{"formula": "rhombohedral Y₈CN₃S₃", "sg": "R-3m, no. 166", "xc": "r²SCAN", "DOS(EF) [per eV per atom]": 0.33}
{"formula": "orthorhombic Zr₃Pt₃Zn₂Al", "sg": "Amm2, no. 38", "xc": "r²SCAN", "DOS(EF) [per eV per atom]": 0.54}
{"formula": "tetragonal ZrMnIn₅", "sg": "P4/mmm, no. 123", "xc": "r²SCAN", "DOS(EF) [per eV per atom]": 0.32}
{"formula": "orthorhombic NbV₂Ir", "sg": "Ama2, no. 40", "xc": "r²SCAN", "DOS(EF) [per eV per atom]": 0.52}
{"formula": "orthorhombic PdZn₅", "sg": "Pmmn, no. 59", "xc": "r²SCAN", "DOS(EF) [per eV per atom]": 0.23}
{"formula": "Fe2Co", "sg": "Cmmm", "xc": "r²SCAN", "DOS(EF) [per eV per atom]": 0.36}
{"formula": "KCd2Zn2P3", "sg": "R-3m", "xc": "r²SCAN", "DOS(EF) [per eV per atom]": 0.015}
{"formula": "tetragonal CaRh₄Sn₆", "sg": "I-42m, no. 121", "xc": "r²SCAN", "DOS(EF) [per eV per atom]": 0.26}
{"formula": "CaLa3Sn12", "sg": "P4/mmm", "xc": "r²SCAN", "DOS(EF) [per eV per atom]": 0.57}
{"formula": "tetragonal Ti₅MoPt₂", "sg": "I4/mmm, no. 139", "xc": "r²SCAN", "DOS(EF) [per eV per atom]": 0.60}
{"formula": "rhombohedral Au₂Bi₂Sb", "sg": "R-3m, no. 166", "xc": "r2SCAN+rVV10", "DOS(EF) [per eV per atom]": 0.51}
{"formula": "monoclinic Mg₂Rh₃", "sg": "C2/m, no. 12", "xc": "r²SCAN", "DOS(EF) [per eV per atom]": 0.51}